| formula | space group | system | theory | remark | result |
|---|---|---|---|---|---|
| wurtzite AlN | P63mc | C on N's site next to Zr on Al's site, charge -1, spin 1/2, about Cs symmetry, nucleus: Al with 1 C at 1.91 Å and 3 N at 1.91 to 1.93 Å, 3.29 Å from the atom with the most spin | r²SCAN on HSE06 geometries | - | aluminum-27 nuclear quadrupole coupling eQV_zz/h -8.99 MHz; Voronoi atomic spin population ρ 0.008 electrons |
| α-cristobalite SiO2(101) with a single-silanol density of 4.9 nm⁻² | - | band of the O-H stretch of hydrogen-bonded OH bonded to Ge (the higher in wavenumber of 2 such; one mode per cell) at the reacting site after the step Ge-O-H* + Hf(NMe2)4 → Ge-O-Hf(NMe2)3* + HNMe2 (earlier: GeCl4 binds at O-H and loses Cl as HCl, then H2O replaces the grafted group's Cl with OH, releasing HCl (three times)), cell area 1.6 nm² | r²SCAN+rVV10 | not checked against measurements; the product may have lower forms | IR intensity per cell with the field normal to the surface 27 km/mol |
| hydrogen interstitial defect in a-In-Y-O, In/Y = 5/1 | - | - | HISS | a learned potential made the glass; not checked against measurements; in r2SCAN it would probably ionise first at some sites | SD over sites of the lowest one-hop barrier, H moving among the metal atoms, q = -1 0.40 eV |
| Al(C2H5)3I* → Al(C2H5)3* + I* over the clean Al-terminated D023-ZrAl3(110) surface | - | - | RPBE//rev-vdW-DF2 | this method puts whole depositions too far uphill | ΔE of reaction with adsorbates at infinite separation -0.23 eV |
| clean (001) face of TiSi2 in the C54 structure | - | surface Ti atom (bonded to 7 Si, and to F and C of the adsorbate; level with the adsorbate-free surface's top heavy atom; one of 2 alike) beside intact adsorbed CF2, coverage = 0.64/nm2 | PBEsol ΔSCF on r²SCAN+rVV10 geometries | its lab check passed, but had no case like this; the thin slab distorts; the surface is metastable, as it has a lower form; at best metastable, as a reacted form is lower | XPS chemical shift of Ti 2p3/2 from the substrate component 0.49 eV |
| fluorinated monoclinic HfO2(-111), with 18.3 F per nm² | - | surface Hf atom (bonded to 6 F, and to N of the adsorbate; 0.2 Å below the adsorbate-free surface's top heavy atom) beside intact adsorbed HfCp(NMe2)3, coverage 0.76 per nm² | HSE06 ΔSCF on r²SCAN+rVV10 geometries | its lab check passed, but had no case like this; the surface is metastable, as it has a lower form; its calibration, in a metal, may not carry over; a bond of the surface opens; less sure, as electrons probably drifted into a level that the hole pulls down; less sure for a transition metal in a compound | Hf 4f7/2 binding energy (referenced to the vacuum level of the adsorbate-free surface, calibrated to one measured line) 25.42 eV |
| F-terminated bixbyite In2O3(111) (3.4 F nm⁻²) | - | ligand transfer F* + Al(C2H5)3 → C2H5* + AlF(C2H5)2, which hands C2H5 to a top In atom (originally bonded to 3 O and 3 F), 1.78 nm² surface cell | r²SCAN+rVV10 | not checked against measurements; the reagent may bind far more strongly at the surface's O | initial-state adsorption energy E_ads (negative values indicate binding) -1.95 eV |
| an extra La atom in amorphous ZrO2 | - | charge +3, mean over cells | r²SCAN+rVV10 on r²SCAN geometries | not checked against measurements; a learned potential made the glass; a lower path may be missing | overall barrier to travel 10 Å from the most stable position 6.05 eV |
| rupture of the Si–N linkage upon OH⁻ attack on Si(NH2)3–NH2 (a molecular model of silicon nitride) in aqueous media | - | A-type (associative) path, +1 explicit H2O, 1 M etchant | PBE0-D3(BJ)/SMD//B3LYP-D4 | this method missed its lab check; the change with temperature is unreliable; with so few waters the barrier may be far off; ωB97M-V's Si-N barriers are far below those from measured etch rates | log10 of the pseudo-first-order Eyring rate constant per bond in s⁻¹ at 80 °C and 1 mol/L etchant 1.6 |
| aqueous conversion of [WO2(C2H3O2)2(OH)(H2O)]⁻ (distorted octahedral, singlet, ligand bound by 2 carboxyl O) to [WO2(C2H3O2)2(OH)]⁻ (octahedral, singlet, ligand bound by 3 carboxyl O) | - | balanced by liquid water; ligand, in any protonation state: acetate | ωB97M-V/SMD//B3LYP-D4 with no outer waters | not checked against measurements | standard ΔG at 25 °C -13.3 kJ mol⁻¹ |
| amorphous HfO2 on an amorphous InGaZn4O7 substrate | - | O atom (bonded to 1 Ga at 1.85 Å, 2 Zn at 1.91 to 2.08 Å and 1 In at 2.40 Å; 2.4 Å from the defect's centre; 3.5 Å into the amorphous InGaZn4O7 from the interface) at an O vacancy (charge +2; 2.7 Å into the amorphous InGaZn4O7 from the interface) in a stack | PBEsol ΔSCF on HSE06 geometries | atoms' shifts narrowly missed their lab check; one small model of the interface; includes a wider rearrangement of the stack | O 1s chemical shift from the average binding energy in the bulk-like region of the amorphous InGaZn4O7 in the absence of the defect 0.64 eV; initial-state component of the O 1s binding-energy shift, referenced to the average peak position inside the pristine a-InGaZn4O7 0.52 eV; core-hole relaxation contribution to the O 1s chemical shift vs. the defect-free a-InGaZn4O7 interior average 0.12 eV |
| wurtzite GaN | P63mc | Fe on Ga's site next to Zn on Ga's site, net spin 4 μB at charge 0 and 5 μB at charge -1, in a metastable form at charge 0 | DFT-r2SCAN | from an extrapolated curve; such barriers missed their lab check, and real ones can be far lower | classical hole capture barrier at charge -1 from the configuration coordinate diagram 0.07 eV |
| hydroxylated α-Al2O3(0001), with 15.3 bridging OH per nm² | - | band of the bend of OH bonded to two Al (the 3rd highest in wavenumber of 4 such; one mode per cell) at the reacting site after the step O-H* + Si(nPr)Cl3 → O-Si(nPr)Cl2* + HCl, 1.4 nm² cell | rev-vdW-DF2 | such values missed their lab check in r2SCAN+rVV10; the product may have lower forms | ν̃_harm 815 cm-1 |
| ordered GeSe0.75S0.25 | P-1 | In incorporated on the Ge sublattice (In_Ge), ordered alloy, Wyckoff 2i, site coordination 1 S + 2 Se, d_avg = 2.53 Å | DD-RSH-CAM | - | closest indium–sulfur distance, charge state +1 2.57 Å; In dopant offset from the lattice site at q = +1 0.14 Å; closest indium–sulfur distance, charge state 0 2.65 Å; In dopant offset from the lattice site at q = 0 0.21 Å; closest indium–sulfur distance, charge state -1 2.77 Å; In dopant offset from the lattice site at q = -1 0.34 Å |
| trigonal Te | - | interstitial Pd (Pd_i) | DFT-HSE06 | a lower state may be missing; a further charge may be stable; a charge may not be stable; this method missed its lab check | most positive thermodynamically stable charge state 2 e; lowest stable charge state q 0.00 e |
| HfO2 in the polar orthorhombic (Pca2₁) phase with anion-site C (1.56%) and compensating vacancies on 1.56% of the O sites | - | lowest unconstrained ferroelectric switching pathway identified for 32 f.u., Hf32CO62 supercell, zero external stress | DFT-PBEsol | not checked against measurements | polarization reversal barrier 43.5 meV per formula unit |
| interstitial molecular N2 in amorphous In-Ga-Zn-O with In:Ga:Zn of 2:1:2 | - | - | HISS | a learned potential made the glass; not checked against measurements; a lower hop is often missed; one hop doesn't show how mobile it is | scatter (one standard deviation) among sites beside voids of the barrier for the easiest single jump of N2 to another position in charge state 0 0.73 eV |
| (110)-oriented Si with an otherwise H-saturated surface | - | reaction PH2* + H* → PH* + H2(g) (elimination from an adsorbed fragment; the group's H leaves with the other site's H) at two bonded surface atoms (Ge-PH2 and Ge-H), 1.25 nm² supercell | HSE06-D3(BJ)//r²SCAN+rVV10 | not checked against measurements; the path's product lies well above the lowest | reverse barrier from the adsorbed products 0.06 eV |
| β-Si3N4(0001) carrying 6.0 nm⁻² NH2 and 6.0 nm⁻² NH, NH2-to-F exchanged at 4.0 nm⁻² | - | one impact of a neutral 50 eV Ar atom, incident along the normal, aimed at a point 0.1 Å from the highest Si atom, on a line that passes 0.54 Å from H 0.8 Å above the top and 0.95 Å from N at the top, slab at 0 K | r²SCAN molecular dynamics | one trajectory, not a mean | max. Ar depth relative to the highest host atom (positive below, negative above) 0.43 Å; distance of closest approach between the projectile and any F atom 2.03 Å; distance of closest approach between the projectile and any H atom 1.33 Å; distance of closest approach between the projectile and any N atom 1.74 Å; distance of closest approach between the projectile and any Si atom 1.59 Å; maximum recoil energy Er,max of Si slab atoms 5.93 eV |
| amorphous InZnO_x (In/Zn = 2/1) | - | O atom (neighbours Zn at 1.89 Å (which has 4 O), In at 2.16 Å (6 O), In at 2.21 Å (6 O)), sample 6, generated by quenching, no defect introduced, smeared by 1 eV, energy axis anchored to the peak position measured for ZnO | r²SCAN with a full core hole | such values missed their lab check; a learned potential made the glass | O K-edge onset energy (σ = 0.25 Mb) 530.99 eV; E_centroid (O K-edge XAS, 528–548 eV) 538.41 eV; energy of the 1st of 3 peaks in the oxygen K-edge X-ray absorption spectrum 532.9 eV; O K-edge XAS peak position (peak 2 of 3) 537.0 eV; energy of the 3rd of 3 absorption maxima at the oxygen K edge 541.6 eV |
| hydroxylated m-ZrO2 (-111) facet with 4.5 bridging OH groups per nm² | - | ordered monolayer of the silanetriol C18H40O3Si (O-H* + R-Si(OH)3 → O-Si(OH)2R* + H2O, R = octadecyl), 2-molecule cell, 4.51 molecules/nm² | BEEF-vdW on rev-vdW-DF2 geometries | not checked against measurements; the silanes aren't cross-linked; includes a rearrangement of the surface | ΔE_rxn per molecule (vs uncoated surface + gas, negative if favourable) -1.42 eV |
| MoO2Br2(a) → MoOBr2(a) + O(a) on the Mo(321) surface with a preadsorbed silicon density of 5.4 atoms/nm² | - | surface cell area 1.11 nm² | harmonic transition-state theory on optB88-vdW//rev-vdW-DF2 | the same calculation in rev-vdW-DF2 missed its lab check on clean surfaces' barriers; it may split as it lands; may be too fast, as any rise to the separated fragments isn't counted | log10(k1/s⁻¹), forward step, T = 200 °C 9.2; log10(k1/s⁻¹), forward step, T = 300 °C 9.8; log10(k1/s⁻¹), forward step, T = 400 °C 10.3 |
| zinc-blende GaP | - | Li incorporated on the Ga sublattice (Li_Ga), charge -1, spin 1/2, about C3v symmetry, nucleus: Ga with 4 P at 2.34 to 2.38 Å, 2.34 Å from the atom with the most spin, mean of 3 alike | DD-PBE0 on HSE06 geometries | the isotropic part lacks core polarization | gallium-69 contact hyperfine constant -40.1 MHz; b(⁶⁹Ga) (axial hf term, A∥ = a + 2b) 2.34 MHz |
| α-Ga2O3:F (R-3c) with F_O on 4.17% of O sites, 2.6×10²¹ cm⁻³ | - | regularly spaced neutral dopants, constrained to the pristine r2SCAN cell, no SO coupling | HSE06 on r²SCAN geometries | this method missed its lab check | Fermi level relative to the valence band maximum 6.192 eV; conduction-electron optical mass m_opt 0.492 m0; bare free-carrier plasmon energy 2.69 eV |